Calculated properties

| compound | space group | functional | remark | formation enthalpy [eV per atom] | lab value |
|---|---|---|---|---|---|
| KNa2BN2 | I4/mmm, No. 139 | rev-vdW-DF2 | - | -0.62 | - |
| TiNb2C2 | R-3m | DFT (LDA) | doubtful: it includes the strain energy of another functional's geometry | -0.75 | - |
| YCu2Ag2Zn2 | Imm2 | DFT-HSE06 | - | -0.19 | - |
| La2Pt4ZnAg3 | C222, No. 21 | r²SCAN+D3(BJ) | - | -0.66 | - |
| Li2PdF3Br | Amm2, No. 38 | OFR2 | - | -1.79 | - |
| FrInTe2 | P63/mmc, No. 194 | SCAN | - | -0.65 | - |
| ScIn2AuO6 | P-1, No. 2 | SOGGA11 | doubtful: it includes the strain energy of another functional's geometry | -1.25 | - |
| CoAg2Cu | P4/mmm | DFT (LDA) | doubtful: it includes the strain energy of another functional's geometry | 0.34 | - |
| Nb3As | Pm-3n, No. 223 | DFT-HSE06 | - | -0.51 | - |
| TiMoRu3Co3 | P4mm, No. 99 | rVV10 | - | -0.12 | - |
| Nb8Ga | Fmmm, No. 69 | r²SCAN+D3(BJ) | - | -0.06 | - |
| Na3AsSe4 | I-43m, No. 217 | PET-OMAD-S+D3(BJ) (machine-learned potential) | - | -0.68 | - |
| LaIrIn2 | Cmcm | SOGGA | - | -0.58 | - |
| NaK2I3 | I4/mmm, No. 139 | BLYP+SOC | doubtful: it includes the strain energy of another functional's geometry | -1.50 | - |
| tungsten(VI) oxide | P-421m, No. 113 | DFT-r2SCAN | - | -2.31 | WO3 (yellow, P21/c): formation enthalpy -840 kJ/mol (298 K) |
| NaAuS2 | C2/m, No. 12 | TM | - | -0.51 | - |
| CuAuSn | P4/nmm, No. 129 | DFT-r2SCAN | - | 0.04 | - |
| TiSn3S5Se3 | P3m1, No. 156 | optB86b-vdW | doubtful: it includes the strain energy of another functional's geometry | -0.67 | - |
| delafossite YCuO2 | R-3m, No. 166 | DFT (LDA) | - | -2.64 | - |
| AgCuGa4 | P4/mmm, No. 123 | DFT (LDA) | - | -0.06 | - |
| Ti3InB4 | Pmmm, No. 47 | MACE-MPA-0 (machine-learned potential) | - | -0.78 | - |
| Ag2ZnSnS2Se2 | Fmm2 | DFT (LDA) | - | -0.36 | - |
| Cd4Se3Te | Pm | TM | - | -0.46 | - |
| CdGePAs | R3m, No. 160 | PET-OMAD-S (machine-learned potential) | - | 0.00 | - |
| Cd4MgSe2Te3 | R3m, No. 160 | DFT-r2SCAN | - | -0.74 | - |
| Cd5S2Se3 | I-4m2 | DFT-r2SCAN | - | -0.78 | - |
| Sc3Pd2Zn3 | P-62m, No. 189 | DFT-PBEsol | - | -0.58 | - |
| Zr3TiTa4Si4 | Amm2, No. 38 | TM | doubtful: it includes the strain energy of another functional's geometry | -0.75 | - |
| Cu2CdPbS4 | I-42m, No. 121 | rSCAN | doubtful: it includes the strain energy of another functional's geometry | -0.45 | - |
| K2ThI5Br | Cm, No. 8 | PET-OMat-S+D3(BJ) (machine-learned potential) | - | -1.70 | - |
| ScAs3Se6 | R3m, No. 160 | DFT (LDA) | doubtful: it includes the strain energy of another functional's geometry | -0.51 | - |
| AgP3O6 | P2/m, No. 10 | DFT-HSE06 | - | -0.97 | - |